DFT results

According to DFT (PBEsol), the band of the symmetric Si-C stretch of CH3 bonded to Si (mixed with the symmetric Si-O stretch of O bonded to two Si; one mode per cell) at the reacting site before the step O-SiMe3* + AlMe3 → O-AlMe2* + SiMe4 (earlier: SiMe3(NMe2) binds at O-H and loses NMe2 as HNMe2) on (101)-oriented alpha-cristobalite SiO₂ with 4.9 Q3 Si-OH surface sites per nm² (slab model with a cell area of 1.6 nm²) (remark: not checked against measurements; less sure, as it couples to atoms that were held; rough, from few k-points) has an infrared intensity per cell, sum of the two in-plane polarizations of 1.7 km/mol.